diamond cubic Si, iron–hydrogen complex (Fe_i–H_i), charge +2, spin 3/2, about Cs symmetry, nucleus: Si with 4 Si at 2.36 to 2.41 Å and 1 Fe at 2.77 Å, 2.77 Å from the atom with the most spin, mean of 2 alike | HSE06 | net unpaired spin inside the atomic Voronoi polyhedron -0.006 electrons | local s-channel spin population (PAW-sphere projection) 0.001 electrons | PAW-sphere p spin population of the atom -0.003 electrons | d-orbital spin population in the atom's PAW sphere 0.002 electrons